RuAl(110) with 4.0 F per nm² on the terrace, etch step *RuF + *F → RuF2(g) (the Ru is an adatom, and takes F from the terrace), surface unit cell of 1.00 nm² by r²SCAN+rVV10 (remark: r2SCAN+rVV10's magnetism here may be an artefact) → zero-point correction to the activation barrier -0.03 eV
hydrogen-terminated germanium (111) with one Ge-H bond per top-layer atom, etch step (*Ge)GeCl3 + HCl(g) → *GeH + GeCl4(g) (HCl breaking the last Ge-Ge back bond), 1.25 nm² supercell by r²SCAN+rVV10 → zero-point correction to the activation barrier (from the adsorbed state) -0.07 eV, zero-point correction to the transition-state energy (relative to the separated reactants) -0.04 eV, zero-point correction to the adsorption energy before reaction 0.03 eV, zero-point correction to the reaction energy (from the separated reactants to the separated products) 0.04 eV
bare InP(110) slab, etch step HF(g) → F (on 1 In) + H (on 1 P) (HF splitting its H-F bond, starting over In and P), 1.47 nm² supercell by r²SCAN+rVV10 → zero-point correction to the activation barrier (from the adsorbed state) -0.12 eV, zero-point correction to the transition-state energy (relative to the separated reactants) -0.08 eV, zero-point correction to the adsorption energy before reaction 0.04 eV, zero-point correction to the reaction energy (from the separated reactants to the product) 0.01 eV
amorphous SiO2 with a surface OH density of 4.1 nm⁻², reaction O-H* + SiMe2Cl2 → O-SiMe2Cl* + HCl (first ligand exchange), 1.45 nm² surface cell by r²SCAN+rVV10 (remark: one patch of a glass that a learned potential made) → zero-point correction to the activation barrier (from the adsorbed state) -0.01 eV, zero-point correction to the transition-state energy (relative to the separated reactants) 0.00 eV, zero-point correction to the adsorption energy before reaction 0.01 eV, zero-point correction to the reaction energy (from the separated reactants to the separated products) -0.13 eV
bare α-Al2O3(1-102) slab, etch step CHF3(g) → CHF2 (on 1 Al and 1 O) + F (on 1 Al) (CHF3 breaking its C-F bond), 1.22 nm² supercell by r²SCAN+rVV10 → zero-point correction to the activation barrier (from the adsorbed state) -0.07 eV, zero-point correction to the transition-state energy (relative to the separated reactants) -0.04 eV, zero-point correction to the adsorption energy before reaction 0.03 eV, zero-point correction to the reaction energy (from the separated reactants to the product) 0.02 eV
clean (100) surface of MgO, ligand transfer O* + GeF4 → O-GeF3* + F*, which hands F to a top Mg atom (originally bonded to 5 O), surface unit cell of 1.41 nm² by r²SCAN+rVV10 (remark: the saddle may be that of another motion) → zero-point correction to the activation barrier (from the adsorbed state) -0.03 eV, zero-point correction to the transition-state energy (relative to the separated reactants) 0.01 eV
hydroxylated rutile-SnO2(110) carrying 4.7 terminal OH nm⁻² and 4.7 bridging OH nm⁻², reaction O-SnMe3* + H2O → O-SnMe2(OH)* + CH4 (co-reactant's ligand exchange; following O-H* + SnMe4 → O-SnMe3* + CH4; the grafted Sn is bonded to one O of the surface), surface cell area 1.29 nm² by r²SCAN+rVV10 (remark: other bonds change too; sensitive to the slab's thickness) → zero-point correction to the activation barrier (from the adsorbed state) -0.16 eV, zero-point correction to the transition-state energy (relative to the separated reactants) -0.05 eV, zero-point correction to the reaction energy (from the separated reactants to the separated products) 0.01 eV
Si(100)-(2×1) passivated with one Cl per dimer atom (two per dimer), etch step (*Si)2(*SiCl)SiCl + Cl(g) → (*Si)(*SiCl)SiCl2 + *Si• (Cl• breaking the Si-Si back bond; biaxially strained by -2%), surface unit cell of 1.14 nm² by r²SCAN+rVV10 (remark: the saddle may be that of another motion) → zero-point correction to the activation barrier (from the start of the path) 0.00 eV
bare β-Ga2O3(010), etch step *Ga + *OH + HBr(g) → *Ga-Br + H2O(g) (HBr turning OH into H2O; once the site has reacted with 1 HBr), 1.37 nm² cell by r²SCAN+rVV10 (remark: the surface is metastable, as it has a lower form) → zero-point correction to the activation barrier (from the adsorbed state) -0.04 eV, zero-point correction to the transition-state energy (relative to the separated reactants) 0.01 eV, zero-point correction to the adsorption energy before reaction 0.05 eV, zero-point correction to the reaction energy (from the separated reactants to the separated products) 0.05 eV
ScF3(100) at its fivefold site, ligand transfer F* + BCl3 → Cl* + BFCl2, which hands Cl to a top Sc atom (originally bonded to 5 F; already with 2 Cl in place of as many F), 1.62 nm² cell by r²SCAN+rVV10 (remark: other bonds change too; the saddle covers only a later part of the step) → zero-point correction to the activation barrier (from the adsorbed state) -0.01 eV, zero-point correction to the transition-state energy (relative to the separated reactants) 0.03 eV
Si0.5Ge0.5(100) surface whose Si–Ge dimers bear OH on the Si end and H on the Ge end, on alternate sides of the row, etch step (*Ge)(*GeH)(*Si)Si(OH) + HF(g) + HF(g) → (*Ge)(*GeH)(*Si)SiF + HF(g) + H2O(g) (HF replacing OH, with a second HF as the proton's relay), initial bond lengths at one Si site: Si–O 1.66 Å, Si–Si 2.37 Å, Si–Ge 2.39 and 2.46 Å, cell area 1.22 nm² by r²SCAN+rVV10 (remark: one random arrangement of the alloy) → zero-point correction to the activation barrier (from the adsorbed state) -0.04 eV, zero-point correction to the transition-state energy (relative to the separated reactants) 0.13 eV, zero-point correction to the co-adsorption energy of both molecules before reaction 0.16 eV, zero-point correction to the reaction energy (from the separated reactants to the separated products) 0.02 eV
H-precovered InN(0001), reaction site excepted, reaction AlCH3(g) + NH2* → NH(AlH(CH3))* (insertion in a surface bond) at a surface In atom, H adatoms at 0.75 per surface atom, one of them on an adjacent In, 1.30 nm² cell by r²SCAN+rVV10 (remark: its electronic state is in doubt; the path was followed in a higher electronic state; the surface has already gained unpaired spins; the surface rearranged as it relaxed) → zero-point correction to the activation barrier (from the adsorbed state) -0.22 eV, zero-point correction to the adsorption energy before reaction 0.14 eV
clean Re(0001), reaction SiH2Cl2 → SiH2Cl* + Cl* (dissociative adsorption), surface cell area 1.05 nm² by r²SCAN+rVV10 → zero-point correction to the activation barrier (from the adsorbed state) -0.02 eV, zero-point correction to the transition-state energy (relative to the separated reactants) -0.06 eV, zero-point correction to the adsorption energy before reaction -0.04 eV, zero-point correction to the reaction energy (from the separated reactants to the product) -0.04 eV
fluorinated bixbyite In2O3(111), with 3.4 F per nm², ligand transfer F* + HI → I* + HF, which hands I to a top In atom (originally bonded to 3 O and 3 F), 1.78 nm² cell by r²SCAN+rVV10 (remark: the reagent may bind far more strongly at the surface's O) → zero-point correction to the activation barrier (from the adsorbed state) -0.04 eV, zero-point correction to the adsorption energy before reaction 0.04 eV
β2(2×4) reconstruction of otherwise bare GaAs(001), reaction AsH2C(CH3)3(g) + Cl* → AsHC(CH3)3* + HCl(g) (exchange with a surface group; the molecule's H atom bonds to the surface group's Cl atom, and the rest of the molecule stays on the surface) at a surface Ga atom at the trench's edge, with an H-terminated As neighbour, 2.55 nm² supercell by r²SCAN+rVV10 → zero-point correction to the activation barrier (from the adsorbed state) -0.12 eV, zero-point correction to the transition-state energy (relative to the separated reactants) -0.10 eV, zero-point correction to the adsorption energy before reaction 0.01 eV, zero-point correction to the reaction energy (from the separated reactants to the separated products) -0.06 eV
bare TiN(100), reaction SiH2Cl2 → SiH2Cl* + Cl* (dissociative adsorption), 1.16 nm² cell by r²SCAN+rVV10 (remark: its electronic state is in doubt) → zero-point correction to the activation barrier (from the adsorbed state) -0.02 eV, zero-point correction to the transition-state energy (relative to the separated reactants) 0.03 eV, zero-point correction to the reaction energy (from the separated reactants to the product) 0.03 eV
β-Si3N4(0001) surface with 6.0 NH2 groups and 6.0 NH groups per nm², etch step (*N)SiF3 + FNO(g) → *N(NO) + SiF4(g) (FNO breaking the last Si-N back bond; once the site has reacted with 2 HF), 1.50 nm² supercell by r²SCAN+rVV10 → zero-point correction to the activation barrier (from the adsorbed state) 0.02 eV, zero-point correction to the transition-state energy (relative to the separated reactants) 0.05 eV, zero-point correction to the adsorption energy before reaction 0.03 eV, zero-point correction to the reaction energy (from the separated reactants to the separated products) 0.05 eV
GaN(10-10) surface with one terminal Ga-F bond per top-layer Ga and one terminal N-H bond per top-layer N, etch step *GaF + HCl(g) → *GaF-Cl + H (on 1 N) (HCl splitting its H-Cl bond), 0.99 nm² supercell by r²SCAN+rVV10 → zero-point correction to the activation barrier (from the adsorbed state) -0.05 eV, zero-point correction to the transition-state energy (relative to the separated reactants) -0.01 eV, zero-point correction to the adsorption energy before reaction 0.04 eV, zero-point correction to the reaction energy (from the separated reactants to the product) 0.15 eV
H-covered Ge(001)-2×1, reaction SnH4(g) + H* → SnH3* + H2(g) (exchange with a surface group; the two bonds swap partners) at a surface Sn atom next to Ge, 2.56 nm² cell by r²SCAN+rVV10 → zero-point correction to the activation barrier (from the adsorbed state) 0.01 eV, zero-point correction to the transition-state energy (relative to the separated reactants) 0.04 eV, zero-point correction to the adsorption energy before reaction 0.03 eV, zero-point correction to the reaction energy (from the separated reactants to the separated products) -0.05 eV
H-terminated GaP(001)-(2×2), reaction Si2H6(g) + H* → SiH3* + SiH4(g) (exchange with a surface group; the molecule's Si atom bonds to the surface group's H atom, and the rest of the molecule stays on the surface) at a surface P atom, each dimer capped by a single H, 1.18 nm² supercell by r²SCAN+rVV10 → zero-point correction to the activation barrier (from the adsorbed state) -0.11 eV, zero-point correction to the transition-state energy (relative to the separated reactants) -0.08 eV, zero-point correction to the adsorption energy before reaction 0.03 eV, zero-point correction to the reaction energy (from the separated reactants to the separated products) -0.03 eV
clean Ta(110), reaction GaMe3 → GaMe2* + Me* (dissociative adsorption), surface cell area 1.23 nm² by r²SCAN+rVV10 → zero-point correction to the activation barrier (from the adsorbed state) -0.02 eV, zero-point correction to the transition-state energy (relative to the separated reactants) -0.04 eV, zero-point correction to the adsorption energy before reaction -0.02 eV, zero-point correction to the reaction energy (from the separated reactants to the product) -0.03 eV
six-coordinate site of α-AlF3(01-12), ligand transfer F* + NbCl5 → Cl* + NbFCl4, which hands Cl to a top Al atom (originally bonded to 6 F), surface unit cell of 1.92 nm² by r²SCAN+rVV10 → zero-point correction to the activation barrier (from the adsorbed state) -0.01 eV, zero-point correction to the transition-state energy (relative to the separated reactants) 0.02 eV, zero-point correction to the adsorption energy before reaction 0.03 eV, zero-point correction to the reaction energy (from the separated reactants to the separated products) -0.01 eV
4H-SiC(0001), with one H on each top Si atom, etch step (*C)3SiH + H2O2(g) → (*C)2SiH(OH) + *C(OH) (H2O2 breaking the Si-C back bond), 0.98 nm² cell by r²SCAN+rVV10 (remark: a structure isn't fully relaxed; on the hexagonally stacked one of this polytype's two terraces; other bonds change too; the saddle covers only part of the step; the saddle may be that of another motion) → zero-point correction to the activation barrier (from an intermediate) 0.02 eV, zero-point correction to the transition-state energy (relative to the separated reactants) -0.03 eV
hydroxylated anatase TiO2(001) with 4.7 terminal OH/nm², reaction O-H* + SiH3(NiPr2) → O-SiH3* + HNiPr2 (first ligand exchange), surface cell area 1.28 nm² by r²SCAN+rVV10 (remark: the saddle covers only a later part of the step) → zero-point correction to the activation barrier (from the start of the path) 0.05 eV, zero-point correction to the transition-state energy (relative to the separated reactants) 0.10 eV